First-principles data

NaP, (001) film, about 10 Å thick
functional: DFT-PBEsol
conduction band minimum below the vacuum level: 1.5 eV

MnCoGa (No. 107), (110) face, 10.4 Å slab
functional: DFT-HSE06
density of states N(E) averaged over approximately EF ± 0.2 eV: 0.189 states/eV per atom
spin polarisation of the electronic states near the Fermi level: 51.76 %
largest single-site spin moment (m_max): 3.992 μ_B

Nb2WTiC4 (No. 160)
functional: DFT-r2SCAN
density of states N(E) averaged over approximately EF ± 0.2 eV: 0.339 states/eV per atom

Zr2S3 (No. 12), (010) face, 5.4 Å slab
functional: r²SCAN+SOC
density of states N(E) averaged over approximately EF ± 0.2 eV: 0.473 states/eV per atom

Zr2WGe2 (No. 127), (100) face, 10.2 Å slab
functional: r²SCAN+SOC
E_vac − EF: 4.0 eV

HfAuAg, (110) film, thickness t ≈ 8 Å
functional: DFT-PBEsol
E_vac − EF: 4.5 eV

Au3SnBi3 (No. 148), (10-11) face, 13.6 Å slab
functional: DFT-HSE06
remark: doubtful: it includes the strain energy of another functional's geometry
γ_surf: 0.2 J/m²

RbScTe2 (R-3m), Sb substituting for Te, 1 in 14
functional: DFT-r2SCAN
remark: doubtful: the k-mesh, or the interpolation on it, may be too coarse
average distance from the impurity site to the 3 nearest atoms: 2.921 Å

Pd5Se4 (P21/c)
functional: DFT-PBEsol
atomic volume: 18 Å³ per atom

Nb2Mo2Co3 (No. 156)
functional: DFT-PBEsol
B0: 255 GPa

CaSb (No. 194), neutral Ca-on-Sb antisite defect (CaSb), 32-atom simulation cell, Sb-rich chemical potentials
functional: revTPSS
remark: doubtful: it includes the strain energy of another functional's geometry
defect formation energy: 2.7 eV

Ga2Al2PAs3 (No. 25)
functional: DFT-r2SCAN
θD from elastic constants: 398.1 K

In2S (R-3m)
functional: DFT-PBEsol
density of states N(E) averaged over approximately EF ± 0.4 eV: 0.333 states/eV per atom

H2Ti6O13 (No. 12), neutral Ti vacancy defect (VTi) (site 2 of 3), supercell of 42 atoms
functional: DFT-r2SCAN
total magnetic moment per cell: 4 μ_B
largest single-site spin moment (m_max): 0.714 μ_B

TaWS2Te2 (No. 187)
functional: HSE12
density of states N(E) averaged over approximately EF ± 0.4 eV: 0.496 states/eV per atom

Sr3As2 (Immm), (010) surface, 11.9 Å film
functional: rev-vdW-DF2
conduction band minimum below the vacuum level: 3.0 eV